DFT results

KNa2AsS4 (I-42m), neutral As vacancy, 32-atom cell, from the pure elements by AM05 (remark: doubtful: it includes the strain energy of another functional's geometry) -> defect formation energy 4.42 eV
Ca$_{2}$Zn$_{2}$SiGe (#187), neutral Ge-site vacancy, 24-atom cell, chemical potentials of the pure elements by DFT (PBEsol) -> defect formation energy 2.21 eV
HfTiGe2O8 (P2), neutral H interstitial, 24-atom cell, from the pure elements by DFT (PBEsol) -> defect formation energy 0.78 eV
Nb5Si2P (Fmmm), neutral Nb vacancy (4-fold site), 32-atom cell, from the pure elements by r2SCAN meta-GGA -> defect formation energy 1.94 eV
HfAuAl (#194), neutral Hf-site vacancy, 36-atom cell, chemical potentials of the pure elements by DFT (PBEsol) (remark: doubtful: the cell's symmetry or starting geometry may have kept it from a lower structure) -> defect formation energy 1.11 eV
Cd$_{7}$S$_{2}$Te$_{5}$ (#160), neutral Te-site vacancy (site 4 of 5), 42-atom cell, chemical potentials of the pure elements by r2SCAN meta-GGA -> defect formation energy 2.73 eV
YAg$_{4}$Al$_{8}$ (#12), neutral Ag-site vacancy, 26-atom cell, chemical potentials of the pure elements by DFT (PBEsol) -> defect formation energy 0.42 eV
lithium orthotantalate (Li$_{3}$TaO$_{4}$) (#217), neutral O-site vacancy (next to 5 Li and 1 Ta), 32-atom cell, chemical potentials of the pure elements by LAK (remark: doubtful: it includes the strain energy of another functional's geometry) -> defect formation energy 7.27 eV
LaCu$_{2}$Zn$_{10}$ (#2), neutral Cu-site vacancy, 26-atom cell, chemical potentials of the pure elements by BEEF-vdW (remark: doubtful: it includes the strain energy of another functional's geometry) -> defect formation energy 0.77 eV
TaW$_{3}$S$_{7}$Te (#1), neutral S-site vacancy (site 5 of 7), 24-atom cell, chemical potentials of the pure elements by r2SCAN+D3(BJ) -> defect formation energy 3.63 eV
MoGaO$_{4}$ (#109), neutral H interstitial defect, 36-atom cell, chemical potentials of the pure elements by DFT (PBEsol) -> defect formation energy -0.22 eV
La3Si2N3O4 (I-4m2), neutral N vacancy (site 1 of 2), 48-atom cell, from the pure elements by PET-OMAD-S (machine-learned potential) -> defect formation energy 0.56 eV
Cd$_{2}$Zn$_{5}$Te$_{7}$ (#160), neutral Te-site vacancy (site 4 of 7), 42-atom cell, chemical potentials of the pure elements by DFT (PBEsol) -> defect formation energy 2.15 eV
PbCd$_{5}$S$_{3}$Se$_{3}$ (#8), neutral Cd-site vacancy (site 3 of 5), 36-atom cell, chemical potentials of the pure elements by HSE06 hybrid DFT -> defect formation energy 3.30 eV
ordered Si$_{0.5}$Ge$_{0.5}$ (#59), neutral Li interstitial defect, germanium-rich, 32 atoms/cell by HSE06 hybrid DFT (remark: doubtful: it includes the strain energy of another functional's geometry) -> defect formation energy 0.44 eV
SnGe$_{2}$Si$_{3}$N$_{8}$ (#166), neutral Sn-on-Si antisite, 28-atom cell, chemical potentials of the pure elements by MS1 (remark: doubtful: it includes the strain energy of another functional's geometry) -> defect formation energy 4.42 eV
CdAl4P4Se (R3m), neutral Al interstitial, 40-atom cell, from the pure elements by r2SCAN meta-GGA -> defect formation energy 3.72 eV
K$_{4}$Hf$_{5}$O$_{12}$ (#164), neutral O-site vacancy (3-fold site), 42-atom cell, chemical potentials of the pure elements by DFT (PBEsol) -> defect formation energy 6.35 eV
PtSeTe (#164), neutral Te-on-Se antisite (site 1 of 2), 36-atom cell, chemical potentials of the pure elements by r2SCAN+D3(BJ) -> defect formation energy 0.06 eV
TaCuAl$_{6}$ (#123), neutral Al-on-Ta antisite, 32-atom cell, chemical potentials of the pure elements by HSE06 hybrid DFT (remark: doubtful: it includes the strain energy of another functional's geometry) -> defect formation energy 0.76 eV
Rb$_{2}$As$_{3}$ (#69), neutral Rb-site vacancy (8-fold site), rubidium-rich, 30 atoms/cell by r2SCAN+D4 -> defect formation energy 2.08 eV
Pb$_{6}$CdTe$_{7}$ (#139), neutral Cd-on-Pb antisite (site 1 of 3), 28-atom cell, chemical potentials of the pure elements by r2SCAN meta-GGA (remark: doubtful: it includes the strain energy of another functional's geometry) -> defect formation energy 0.15 eV
NbSn$_{5}$ (#51), neutral O interstitial defect, tin-rich, 24 atoms/cell by SCAN (remark: doubtful: it includes the strain energy of another functional's geometry) -> defect formation energy -2.00 eV
RuAg$_{2}$Zn$_{5}$ (#69), neutral Ru-site vacancy, 32-atom cell, chemical potentials of the pure elements by r2SCAN meta-GGA -> defect formation energy 0.82 eV
In$_{7}$P$_{2}$As$_{2}$Sb$_{3}$ (#119), neutral As interstitial, 28-atom cell, chemical potentials of the pure elements by optB88-vdW (remark: doubtful: it includes the strain energy of another functional's geometry) -> defect formation energy 2.38 eV
La$_{4}$Ge$_{3}$ (#220), neutral La-site vacancy, germanium-rich, 28 atoms/cell by DFT (PBEsol) -> defect formation energy 1.87 eV
Ba$_{3}$Ca$_{3}$As$_{2}$P$_{4}$ (#189), neutral Ba-site vacancy, 36-atom cell, chemical potentials of the pure elements by HSE06 hybrid DFT (remark: doubtful: it includes the strain energy of another functional's geometry) -> defect formation energy 4.73 eV
Fe$_{4}$CoGe$_{2}$ (#166), neutral Co-on-Fe antisite (next to 3 Co, 7 Fe and 4 Ge), 28-atom cell, chemical potentials of the pure elements by DFT (PBEsol) -> defect formation energy -0.07 eV
K5AuO2Te (P4/mmm), neutral Te-on-Au antisite, 36-atom cell, from the pure elements by DFT (PBEsol) -> defect formation energy 0.01 eV
Ta2MoCo9 (P-3m1), neutral Ta vacancy, 36-atom cell, from the pure elements by AM05 (remark: doubtful: it includes the strain energy of another functional's geometry) -> defect formation energy 4.71 eV
TiSn$_{3}$S$_{4}$Se$_{4}$ (#6), neutral S interstitial, 24-atom cell, chemical potentials of the pure elements by N12 (remark: doubtful: it includes the strain energy of another functional's geometry) -> defect formation energy 0.49 eV
Nb$_{2}$Mn$_{3}$Ir (#194), neutral Mn-site vacancy, 36-atom cell, chemical potentials of the pure elements by r2SCAN+rVV10 (remark: doubtful: it includes the strain energy of another functional's geometry) -> defect formation energy -0.15 eV